Computed values

rearranged form of amorphous Si3N4 with NH2 and NH, then modified (added HCl: 3.4 per nm²), recoil ejection of SiCl(NH2) from the surface, kick along the outward normal to the group SiCl(NH2) as a whole, which has 2 Si-N bonds to the surface and whose Si lies 1.89 Å below the highest atom, 1.16 nm² cell at 0 K, one trajectory after a recoil of 17.62 eV | r2SCAN molecular dynamics (remark: a learned potential made the glass) | upward displacement of the SiCl(NH2) after 92.47 fs: 3.54 angstrom | upward displacement of the SiCl(NH2) after 110.47 fs: 4.04 angstrom | upward displacement of the SiCl(NH2) after 127.6 fs: 4.51 angstrom